## Zr₉Mo₄S (P6₃/mmc, #194)
r2SCAN meta-GGA results
unscreened plasma energy of free electrons: 2.03 eV
least unscreened plasma energy over polarisations: 1.75 eV
lowest plasmon: 18.37 eV
sunlight absorbed by an opaque piece: 40 %
daylight through a 10 nm film: 17 %
width of hyperbolic range: 0.00 eV

## Li₂Pb₃HfS₆ (C2/m, #12)
r2SCAN shifted to the HSE06 gap results
calculated onset above band gap: 0.61 eV
onset of direct absorption at 10 per μm: 2.99 eV
direct absorption at 589 nm: 0.00 per μm
efficiency of an ideal solar cell 0.5 μm thick by direct absorption: 9.4 %

## C₁₆H₂₂Ce₂O₁₄P₄ (P1̄, #2)
r2SCAN+rVV10 results
site moments (Ce): 0.94 μB

## SrPdIn5 (P4/mmm)
r2SCAN meta-GGA results
interband ε2 (3 eV): 7.4
interband ε2 (5 eV): 4.3